First-principles data

## monoclinic HfO2 (space group P21/c), tungsten interstitial (W_i), net spin 1 μB at charge +1 and 0 μB at charge 0
HSE06 results
remark: the spin is unsure
(+1/0) level relative to the valence band maximum: 4.46 eV
donor ionization energy (+1/0): 1.26 eV

## cubic Sc2O3, aluminum–nitrogen complex (Al_Sc–N_O), in its lowest form at each charge
r2SCAN results
remark: the pair may not be bound; not checked against measurements
acceptor ionization energy (0/−1): 1.72 eV
rate of change with pressure of ET − EV for the (0/-1) level: 7 meV/GPa
shift per unit pressure of the (0/-1) trap depth measured from the conduction band edge, EC − ET: 1 meV/GPa

## InAl3P4 (space group P-43m), indium-site antimony (Sb_In), an ordered alloy
r²SCAN with HSE06 band edges results
remark: the host's gap may be too narrow
(+2/+1) level relative to the valence band maximum: 1.17 eV
(+2/+1) level's depth below the conduction band minimum: 1.24 eV
(+1/0) level relative to the valence band maximum: 1.66 eV
donor ionization energy (+1/0): 0.75 eV

## α-Al2O3 (space group R-3c), tantalum interstitial (Ta_i), in its lowest form at each charge
r2SCAN results
remark: the same atoms are lower as another defect; a doubtful state; not checked against measurements
(+4/+3) level relative to the valence band maximum: 3.04 eV
rate of change with pressure of ET − EV for the (+4/+3) level: 3 meV/GPa
shift per unit pressure of the (+4/+3) trap depth measured from the conduction band edge, EC − ET: 47 meV/GPa

## substitutional Y on the B site (Y_B) in freestanding monolayer h-BN
dielectric-dependent range-separated hybrid r²SCAN results
remark: such values missed their lab check
(+1/0) level relative to the valence band maximum: 0.67 eV
(+1/0) transition level referenced to vacuum: -7.18 eV